First-principles data

We ran TASK on cubic CsGeBr3 (Pm-3m, cubic) (fixed CsSnBr3 cell) and found that its CBM effective mass is 0.22 mₑ. When trigonal W2MoS4Se2 (P3m1, trigonal) (under uniaxial strain of -1% in the [0001] direction) is calculated with GFN1-xTB (tight binding), the CBM effective mass is 0.83 mₑ. When tetragonal Li4AgBr5 (I4/mmm, tetragonal) (pressurized to 2 GPa) is calculated with optB88-vdW, the CBM effective mass is 0.38 mₑ. We ran DFT (PBEsol) on trigonal ZnCdSe2 (P3m1, trigonal) and found that its CBM effective mass is 0.07 mₑ. We ran PW91 on TlPbI3 (Pm-3m) (at 4 GPa) and found that its CBM effective mass is 0.09 mₑ. We ran revPBE+D3(BJ) on trigonal GaAlN2 (P3m1, trigonal) (under biaxial strain of +1.5% in the (0001) plane) and found that its CBM effective mass is 0.24 mₑ. When cubic Na3LiO2 (Pn-3m, cubic) is calculated with r2SCAN+rVV10, the CBM effective mass is 0.41 mₑ. When orthorhombic GeSi3O8 (Immm, orthorhombic) (+1.5% shear, axes [010] and [001]) is calculated with DFT (r2SCAN), the CBM effective mass is 0.40 mₑ.